With HSE06, we obtain for ordered In0.4Ga0.6As0.8Sb0.2 in R3m (biaxial ε∥ = +2%, (0001) plane) a mean atomic volume of 27 Å³ per atom.

Calculations on CuWNbTa in P4mm with r2SCAN yield a mean atomic volume of 16 Å³ per atom.

Calculations on ordered Sc0.5Al0.5N in P4/mmm (pressure: 4.5 GPa) with HSE06 yield a mean atomic volume of 10 Å³ per atom.

With SevenNet-0 (machine-learned potential), we obtain for ordered ZrPtGe0.5Sn0.5 in R3m a mean atomic volume of 21 Å³ per atom.